Computed values

optB86b-vdW on r²SCAN geometries run on Ru2Al3 (space group I4/mmm, No. 139), vacancy-mediated nickel diffusion, replacing aluminum, with an aluminum-site vacancy as its partner (remark: not checked against measurements; an upper bound; activation energies built on it missed their lab check) finished: migration barrier within the (001) plane = 0.82 eV, Em (3D), upper bound = 2.32 eV, highest saddle-point energy for solute jumps, relative to the most stable solute–vacancy pair = 0.38 eV
optB86b-vdW on r²SCAN geometries run on HfC (hafnium monocarbide) (space group Fm-3m, No. 225), interstitial tantalum diffusion (remark: not checked against measurements) finished: migration barrier in all three dimensions = 1.58 eV, solution energy at the highest saddle point, relative to bulk Ta = 11.39 eV